Calculated properties

Calculations on CsFeMoF₆ (Imma) with r2SCAN+U yield a V/N of 17.3 Å^3/atom.

Calculations on MnZrBr₆ (P3̄1c) with r2SCAN+U+rVV10 yield a V/N of 30.0 Å^3/atom.